elementary step NH(ads) + O(ads) → OH(ads) + N(ads) on Ir(100) | RPBE//rev-vdW-DF2 (remark: not checked against measurements) | reaction energy relative to isolated adsorbed species, without coadsorbate interactions: 0.18 eV
reaction Hf(CH2)(CH3)Cp2* → Hf(CH3)Cp2* + CH2* on Hf/N-terminated HfN(100) | r2SCAN+rVV10//rev-vdW-DF2 (remark: this method puts whole depositions too far uphill) | reaction energy relative to isolated adsorbed species, without coadsorbate interactions: 0.13 eV